Simulation summary

1. Cs3RbS2 in P-4m2, at 0.5 GPa: HSE frequency of the lowest Γ-point optical mode (negative values denote imaginary frequencies) 37.72 cm^-1
2. CdAu2 in Immm: BEEF-vdW frequency of the lowest Γ-point optical mode (negative values denote imaginary frequencies) 57.94 cm^-1
3. δ-Pd2Al3 in P-3m1, +2% biaxial strain in the (11-20) plane: PET-OMat-S (machine-learned potential) frequency of the lowest Γ-point optical mode (negative values denote imaginary frequencies) 125.1 cm^-1
4. CdB2PbO6 in R-3: HSE frequency of the lowest Γ-point optical mode (negative values denote imaginary frequencies) 117.2 cm^-1
5. Fe4Pd5 in I4/mmm: EAM (force field) frequency of the lowest Γ-point optical mode (negative values denote imaginary frequencies) 90.60 cm^-1
6. AlZn2YMg in I-4m2: GGA-PBEsol frequency of the lowest Γ-point optical mode (negative values denote imaginary frequencies) 108.5 cm^-1
7. SrHOI in P63mc: r2SCAN+D4 frequency of the lowest Γ-point optical mode (negative values denote imaginary frequencies) 30.30 cm^-1, average ε∞ 3.276, polarization-averaged long-wavelength refractive index 1.810, double refraction (ne − no) -0.005
8. Co2NiSi3P6 in C2, +2.4% biaxial strain in the (010) plane, other dimensions held: r²SCAN frequency of the lowest Γ-point optical mode (negative values denote imaginary frequencies) 82.30 cm^-1
9. TiRaO3 in Pm-3m: r²SCAN frequency of the lowest Γ-point optical mode (negative values denote imaginary frequencies) -302.5 cm^-1, average ε∞ 6.224, polarization-averaged long-wavelength refractive index 2.495, double refraction (ne − no) 0.000
10. AgKF6 in R-3m, P = 6 GPa: LDA frequency of the lowest Γ-point optical mode (negative values denote imaginary frequencies) -91.41 cm^-1, average ε∞ 3.979, polarization-averaged long-wavelength refractive index 1.995
11. Ga3InN4 in Pmm2: SevenNet-0 (machine-learned potential) frequency of the lowest Γ-point optical mode (negative values denote imaginary frequencies) 107.7 cm^-1
12. Y2MgF8 in C2/m: GGA-PBEsol frequency of the lowest Γ-point optical mode (negative values denote imaginary frequencies) 107.8 cm^-1